At the SCAN level, the AlGaSb2 (11-20) surface (R3m) (8.7 Å film) shows a theoretical smallest direct gap of 1.120 eV.
At the PBE level, a Ge_Si^{0} center (site 7 of 9) in GeSi9 (Cm) (30-atom cell, Si-rich) shows an E_f of -0.03 eV.